Computed values

Calculations on Au10ZnAg (C2/m) with r²SCAN yield a density of 17.22 g/cm³, a mean distance to the nearest neighbour of 2.836 Å, a lattice constant a of 8.183 Å, a lattice constant b of 8.324 Å, a lattice constant c of 6.393 Å and a β of the conventional cell of 108.3 °.

Calculations on Fr3ScF6 (I4/m) with r²SCAN yield a density of 5.944 g/cm³, a mean distance to the nearest neighbour of 2.335 Å, a lattice constant a of 6.809 Å, a lattice constant c of 9.979 Å and a mean distance from the Sc site to its 6 nearest neighbours of 2.027 Å.

With r²SCAN, we obtain for KNa2Au3C6 (C2/m) a density of 5.154 g/cm³, a mean distance to the nearest neighbour of 1.800 Å, a lattice constant a of 11.62 Å, a lattice constant b of 5.636 Å, a lattice constant c of 7.652 Å and a β of the conventional cell of 105.9 °.

With r²SCAN, we obtain for SrBaSeTe (R3m) a density of 4.821 g/cm³, a mean distance to the nearest neighbour of 3.277 Å, a lattice constant a of 4.711 Å, a lattice constant c of 23.20 Å and a mean distance from the Ba site to its 6 nearest neighbours of 3.396 Å.

With r²SCAN, we obtain for Si4GeC3 (P-43m) (under biaxial strain of -1.6% in the (001) plane) a density of 3.704 g/cm³, a mean distance to the nearest neighbour of 1.979 Å, a shortest distance from C to its first shell of neighbours of 1.949 Å, a longest distance from C to its first shell of neighbours of 1.956 Å and a strain normal to the (001) plane of 1.087 %.

With PBEsol, we obtain for Gd3Cu2AgO6 (C2/m) a density of 6.907 g/cm³, a mean distance to the nearest neighbour of 1.969 Å, a lattice constant a of 6.216 Å, a lattice constant b of 10.74 Å, a lattice constant c of 6.139 Å and a β of the conventional cell of 109.6 °.

Calculations on Rb2PdH2 (I4/mmm) with HSE06 yield a density of 3.819 g/cm³, a mean distance to the nearest neighbour of 2.213 Å, a lattice constant a of 4.344 Å, a lattice constant c of 12.88 Å and a mean distance from the Rb site to its 5 nearest neighbours of 3.054 Å.

Calculations on Mg6Tl2N (Fm-3m) with r²SCAN yield a density of 5.457 g/cm³, a mean distance to the nearest neighbour of 2.373 Å, a lattice constant a of 8.846 Å and a mean distance from the Tl site to its 12 nearest neighbours of 3.128 Å.

Calculations on Nb3RuCN2 (Imm2) with r²SCAN yield a density of 8.481 g/cm³, a mean distance to the nearest neighbour of 2.109 Å, a lattice constant a of 4.334 Å, a lattice constant b of 4.433 Å, a lattice constant c of 8.558 Å and a mean distance from the Ru site to its 4 nearest neighbours of 2.175 Å.

With r²SCAN, we obtain for Cd2Zn2SeTe3 (P3m1) a density of 5.596 g/cm³, a mean distance to the nearest neighbour of 2.651 Å, a lattice constant a of 4.385 Å, a lattice constant c of 14.57 Å and a mean distance from the Zn site to its 4 nearest neighbours of 2.624 Å.

Calculations on WCu5 (Cmmm) with r²SCAN yield a density of 11.28 g/cm³, a mean distance to the nearest neighbour of 2.509 Å, a lattice constant a of 3.838 Å, a lattice constant b of 10.68 Å, a lattice constant c of 3.601 Å and a mean distance from the Cu site to its 12 nearest neighbours of 2.591 Å.

Calculations on HfZr2Ti6CN2 (Cm) with r²SCAN yield a density of 6.233 g/cm³, a mean distance to the nearest neighbour of 2.122 Å, a lattice constant a of 7.691 Å, a lattice constant b of 8.562 Å, a lattice constant c of 5.580 Å and a β of the conventional cell of 93.84 °.

Calculations on ZrNiSi2 (P4/nmm) with r²SCAN yield a density of 5.632 g/cm³, a mean distance to the nearest neighbour of 2.488 Å, a lattice constant a of 3.680 Å, a lattice constant c of 8.974 Å and a mean distance from the Zr site to its 12 nearest neighbours of 2.864 Å.

Calculations on CsGeSeS2 (P1) with r²SCAN yield a density of 3.503 g/cm³, a mean distance to the nearest neighbour of 2.467 Å, a lattice constant a of 7.037 Å, a lattice constant b of 7.183 Å, a lattice constant c of 7.446 Å and a mean distance from Se to its nearest neighbour of 2.325 Å.

With HSE06, we obtain for Mg4ZnTe5 (R3m) a density of 4.055 g/cm³, a mean distance to the nearest neighbour of 2.755 Å, a lattice constant a of 4.519 Å, a lattice constant c of 55.60 Å and a mean distance from the Te site to its 4 nearest neighbours of 2.772 Å.

With r²SCAN, we obtain for CaB2GeO6 (R-3) a density of 3.823 g/cm³, a mean distance to the nearest neighbour of 1.527 Å, a lattice constant a of 4.708 Å, a lattice constant c of 15.63 Å and a mean distance from the Ca site to its 6 nearest neighbours of 2.374 Å.

With HSE06, we obtain for Ga4AsPSb2 (I-4) a density of 5.217 g/cm³, a mean distance to the nearest neighbour of 2.465 Å, a lattice constant a of 5.859 Å, a lattice constant c of 11.65 Å, a mean distance from As to its 4 nearest neighbours of 2.473 Å and a mean distance from P to its 4 nearest neighbours of 2.394 Å.

Calculations on TaRu2Cu (I-4m2) with r²SCAN yield a density of 13.18 g/cm³, a mean distance to the nearest neighbour of 2.652 Å, a lattice constant a of 3.750 Å, a lattice constant c of 8.004 Å and a mean distance from the Cu site to its 12 nearest neighbours of 2.712 Å.

Calculations on Mg2ZnCdTi2O8 (Imm2) with HSE06 yield a density of 4.754 g/cm³, a mean distance to the nearest neighbour of 1.971 Å, a lattice constant a of 6.027 Å, a lattice constant b of 6.046 Å, a lattice constant c of 8.631 Å and a mean distance from the Ti site to its 6 nearest neighbours of 1.970 Å.

With r²SCAN, we obtain for PdAlSb (F-43m) a density of 7.068 g/cm³, a mean distance to the nearest neighbour of 2.690 Å, a lattice constant a of 6.213 Å and a mean distance from the Pd site to its 8 nearest neighbours of 2.690 Å.

Experiment gives Cu2HgSiS4 (wurtz-stannite, Pmn21) a density of 5.218 g/cm³ (300 K, X-ray). With r²SCAN, we obtain for Cu2HgSiS4 (I-42m) a density of 5.232 g/cm³, a mean distance to the nearest neighbour of 2.240 Å, a lattice constant a of 5.467 Å, a lattice constant c of 10.28 Å and a mean distance from the Si site to its 4 nearest neighbours of 2.148 Å.

With HSE06, we obtain for Tl6WO12 (R-3) a density of 10.40 g/cm³, a mean distance to the nearest neighbour of 2.038 Å, a lattice constant a of 9.722 Å, a lattice constant c of 9.374 Å and a mean distance from the Tl site to its 7 nearest neighbours of 2.357 Å.

Calculations on Na2RuO2Cl4 (I4/mmm) with r²SCAN yield a density of 2.955 g/cm³, a mean distance to the nearest neighbour of 2.322 Å, a lattice constant a of 6.905 Å, a lattice constant c of 7.561 Å and a mean distance from the Na site to its 12 nearest neighbours of 3.211 Å.

Calculations on ZrTi2HfO8 (Cmmm) with HSE06 yield a density of 5.976 g/cm³, a mean distance to the nearest neighbour of 1.982 Å, a lattice constant a of 6.613 Å, a lattice constant b of 6.686 Å, a lattice constant c of 6.202 Å and a mean distance from the Hf site to its 6 nearest neighbours of 2.063 Å.